compound; symmetry; theory; result
Li3Mn3O10Ti2 (11-2) surface; No. 2; r²SCAN+U; adsorption energy of H on an anion -2.00 eV
Mg3Te4Zn; No. 121; DFT-r2SCAN; "density 4.14 g/cm³; energy above competing phases 12 meV/atom; cohesive energy 2.88 eV/atom"
AgRhS2 (11-20) surface; No. 160; DFT-r2SCAN; surface energy 0.85 J/m²
AlFe2; No. 164; DFT-r2SCAN; net moment 1.60 μB per atom